Calculated properties

PBEsol ΔSCF on r2SCAN+rVV10 geometries gives an N atom (in H7NSi3; bonded to 3 Si) of reacted trisilylamine (split into H8NSi3 (on Hf and O) and H (on Hf)) on bare (001) surface of monoclinic HfO2 (surface coverage 0.95 nm⁻²) (remark: not checked against measurements; the surface is metastable, as it has a lower form; other products may be lower) a XPS chemical shift of N 1s vs. N bonded to 3 Si in SiH3(NSi2H6)(g) of -0.81 eV.
PBEsol ΔSCF on r2SCAN+rVV10 geometries predicts that an N atom (bonded to 2 C and Zr) of intact adsorbed ZrCp(NMe2)3 on clean W(110) (surface coverage 0.88 nm⁻²) (remark: not checked against measurements; partly dissociated, with a bond stretched by over 18%; the hole is probably overscreened in this small cell; a charge-transfer final state, so the main line may lie higher) has a core-level N 1s binding-energy shift (relative to N bonded to 2 C and Zr in gaseous ZrCp(NMe2)3, a mean over 3 such atoms, after adding the adsorbate-free surface's work function) of 0.10 eV.
r2SCAN ΔSCF on r2SCAN+rVV10 geometries gives an N atom (bonded to 2 C and Hf, and to Al of the surface; one of 2 alike) of adsorbed HfCp(NMe2)3 (with a ligand detached from its metal) on bare AlN(10-10) (coverage 0.59 per nm²) (remark: not checked against measurements; partly dissociated, with a bond stretched by over 18%; at best metastable, as a reacted form is lower) a core-level shift of N 1s, referenced to N bonded to 2 C and Hf in isolated HfCp(NMe2)3, mean of 3 such atoms of 0.86 eV, an initial-state N 1s binding energy shift vs. N bonded to 2 C and Hf in gas-phase HfCp(NMe2)3, mean of 3 such atoms of 1.77 eV and a screening contribution to the N 1s binding-energy shift relative to N bonded to 2 C and Hf in cyclopentadienyltris(dimethylamido)hafnium vapour, averaged over 3 such atoms of -0.91 eV.
PBEsol ΔSCF on r2SCAN+rVV10 geometries gives an N atom (in a molecule with no bond to the surface; bonded to H and 2 Si; donating an H bond to O) of intact adsorbed SiMe3(NHSiMe3) on hydroxylated α-Al2O3(0001) surface with 15.3 bridging OH groups per nm² (surface coverage 0.73 nm⁻²) (remark: not checked against measurements) a N 1s BE shift relative to N bonded to H and 2 Si in gaseous SiMe3(NHSiMe3) of -1.17 eV.